{"compound": "gas-phase dissociation Al(tBu)2 → Al(tBu) + tBu", "method": "ωB97M-V//ωB97X-D3(BJ)", "remark": "not checked against measurements", "dissociation energy at 0 K [eV]": 1.23}
{"compound": "tetragonal P42/nmc HfO2 with Al substituting 6.25% of the cation sites and charge-compensating vacancies on 1.56% of the O sites", "system": "εxx = εyy = 0% referred to the polar phase's (111) plane, this phase's own lowest-energy orientation, one SQS realization, Hf30Al2O63", "method": "r2SCAN", "remark": "the same calculation in r2SCAN+rVV10 missed its lab check; the tetragonal cell is distorted, and is tetragonal only on average", "relative energy (polar Pca2_1 film = 0) [meV per formula unit]": 20.6}
{"compound": "clean Ru(0001)", "system": "reaction [C5H6O2]H* + HfCp(NMe2)3 → [C5H6O2]Hf(C5H5)(NMe2)2* + HNMe2 (HfCp(NMe2)3 = (cyclopentadienyl)tris(dimethylamido)hafnium) at a full inhibitor layer of acetylacetone (enol) (bound by Hacac → C5H7O2* + ½ H2; 2.5 per nm²), 1.57 nm² periodic slab model", "method": "r²SCAN+rVV10", "qB(reacting O, TS) from Bader charge analysis [e]": -1.17, "qB(reacting H, TS) from Bader charge analysis [e]": 0.58, "qB(reacting Hf, TS) from Bader charge analysis [e]": 2.36, "qB(reacting N, TS) from Bader charge analysis [e]": -1.21}
{"compound": "the reaction RuH2(PF3)2* → RuH2(PF3)* + PF3* on Ru/Si-terminated CsCl-type RuSi(110)", "method": "harmonic transition-state theory on r²SCAN+rVV10//rev-vdW-DF2", "remark": "the same calculation in rev-vdW-DF2 missed its lab check on barriers; the barrier may be too low, as DFT didn't follow the whole path", "lg(k_fwd/s⁻¹) at 200 °C": 0.8, "lg(k_fwd/s⁻¹) at 300 °C": 2.8, "lg(k_fwd/s⁻¹) at 400 °C": 4.2, "base-10 logarithm of the per-site reverse rate constant in s⁻¹ at 300 °C and unit coverages": 3.1}
{"compound": "amorphous SiO2 with a methylated surface, used as a model of SiOCH, having 2.8 Si-CH3 and 1.4 OH per square nanometer", "system": "reaction OH* + APTES → C9H22NO3Si* + H2O (APTES = (3-aminopropyl)triethoxysilane), 1.45 nm² periodic slab model", "method": "optB88-vdW//r²SCAN+rVV10", "remark": "not checked against measurements; one patch of a glass that a learned potential made; the slab may have a lower form", "energy change of reaction from isolated reactants to adsorbed products [eV]": -0.79, "overall reaction energy, separated reactants to separated products [eV]": -0.37, "product desorption energy [eV]": 0.42}
{"compound": "low-density a-InGaZnO4 (ρ = 4.75 g/cm³)", "system": "O atom (neighbours Ga at 1.80 Å (which has 4 O), In at 2.16 Å (5 O), In at 2.25 Å (4 O); 3.26 Å from the defect) at an O vacancy (charge +1; the missing O was bonded to 1 In and 2 Zn; nearest metals In at 1.9 Å, Zn at 2.4 Å, Zn at 2.7 Å, Ga at 3.2 Å and Ga at 3.4 Å)", "method": "r2SCAN", "remark": "not checked against measurements; a learned potential made the glass; this form is never the stable one in HSE06", "Fermi contact coupling A_iso of ¹⁷O [MHz]": -63.0, "¹⁷O hyperfine principal value (smallest in magnitude) [MHz]": -51.9, "¹⁷O HFC tensor principal value of intermediate magnitude [MHz]": -52.5, "principal ¹⁷O hyperfine coupling constant of largest magnitude [MHz]": -84.6}
{"compound": "O-site N dopant in amorphous InGaZnO (In/Ga/Zn = 5/1/3)", "system": "O site originally coordinated by Ga (1.79 Å), Zn (1.88 Å) and In (2.10 Å)", "method": "r2SCAN", "remark": "a learned potential made the glass; not checked against measurements, and a related check on crystals missed; the RPA puts such levels lower in energy; one site in one model", "transition level ε(+/-) measured down from the CBM [eV]": -0.17}
{"compound": "dissociation of adsorbed SiHCl2 into adsorbed SiHCl and Cl on Rh(111)", "method": "optB88-vdW//rev-vdW-DF2", "remark": "not checked against measurements", "reaction energy at infinite separation of the adsorbed species [eV]": -0.58}
{"compound": "single adsorbed tungsten atom on a pseudomorphic tungsten double layer supported on Mo(110)", "method": "r²SCAN+rVV10", "remark": "the added element's arrangement is assumed", "dTS(ad–W), shortest, lowest-barrier hop [Å]": 2.39, "hTS of the easiest hop (zero at the clean surface's outermost atom) [Å]": 1.88, "q_Bader at the saddle point of the easiest hop [e]": -0.15, "absolute Hirshfeld spin moment of the adatom at the saddle point of the easiest hop [Bohr magnetons]": 0.00}
{"compound": "gaseous CN", "system": "name: cyano radical", "method": "ωB97X-D3(BJ)", "C Hirshfeld charge [e]": 0.15, "N Hirshfeld charge [e]": -0.15, "unpaired spin population on carbon from Hirshfeld analysis": 0.83, "unpaired spin population on nitrogen from Hirshfeld analysis": 0.17}
{"compound": "free pair of neutral chromium and iron atoms", "system": "lowest electronic state found, relative to the separated-atom limit", "method": "scalar-relativistic PBE0", "remark": "not checked against measurements", "E_int at R = 1.8 Å [eV]": 0.968, "E_int at R = 2 Å [eV]": 0.022}
{"compound": "amorphous Ga2O3", "system": "Ga atom (bonded to 4 O; 3.73 Å from the defect) at interstitial H (charge +1; as a hydroxyl; nearest metals Ga at 2.4 Å, Ga at 2.5 Å, Ga at 2.6 Å, Ga at 2.7 Å and Ga at 3.2 Å)", "method": "r2SCAN", "remark": "not checked against measurements; a learned potential made the glass; without the cell's charged background, about 0.2 eV higher per unit of positive charge; with the core hole its sign may differ", "initial-state ΔBE(Ga 1s) vs. the Ga mean in the defect-free film [eV]": -0.31, "change in the atom's initial-state Ga 1s binding energy on introducing the defect [eV]": 0.02}
{"compound": "cleavage of the Si–O bond in Si(CH3)(OH)2-OSiH3, a molecular model of low-k organosilicate glass, by the H2PO4⁻ ion in water", "system": "3 additional explicit H₂O, etchant at 1 mol L⁻¹, associative reaction path", "method": "ωB97M-V/SMD//B3LYP-D4", "remark": "this method missed its lab check", "contribution of the gas-phase electronic energy to Δ‡G at T = 25 °C [kJ/mol]": -67.5, "solvation contribution to the Gibbs free energy of activation (implicit solvent, 25 °C) [kJ/mol]": 86.6, "zero-point energy contribution to the Gibbs free energy of activation at 25 °C [kJ/mol]": -0.8, "finite-temperature enthalpy correction to the Gibbs free energy barrier (without ZPVE) at 25 °C [kJ/mol]": -1.0, "activation entropy term −TΔS‡ at 25 °C [kJ/mol]": 55.5}
{"compound": "amorphous Al2O3 surface bearing 7.2 OH groups per nm²", "system": "MoO2Cl2 adsorbed on a full inhibitor layer of butyltrihydroxysilane (bound by Si(nBu)(OH)3 + OH* → SiC4H11O3* + H2O; 3.6 per nm²), less one molecule per cell,, 1.11 nm² periodic slab model", "method": "ωB97M-V//r²SCAN+rVV10", "remark": "not checked against measurements; one patch of a glass that a learned potential made; the reference layer relaxed to a lower form; the slab has a lower form", "molecular adsorption energy (negative if bound) [eV]": -0.94}
{"compound": "clean W(100)", "system": "one impact of a neutral 8 eV He atom, normally incident, aimed 1.46 Å from one top-layer W atom and 1.59 Å from another, substrate temperature 0 K, depths relative to the highest substrate atom, negative above it", "method": "r²SCAN molecular dynamics", "remark": "one trajectory, not a mean", "kinetic energy carried by the projectile 24.5 fs into the trajectory [eV]": 1.37, "kinetic energy carried by the projectile 28 fs into the trajectory [eV]": 2.75, "kinetic energy carried by the projectile 37.1 fs into the trajectory [eV]": 5.81, "kinetic energy carried by the projectile 44.4 fs into the trajectory [eV]": 7.03, "kinetic energy carried by the projectile 47.9 fs into the trajectory [eV]": 7.15, "kinetic energy carried by the projectile 54.9 fs into the trajectory [eV]": 7.21}
{"compound": "pseudomorphic Ti on Mg(0001)", "method": "RPBE", "remark": "the same calculation in r2SCAN+rVV10 missed its lab check on wetting; a layer relaxed to another structure in this method", "energy change per atom on transferring metal from its unstrained bulk to monolayer 3 [eV]": 0.27}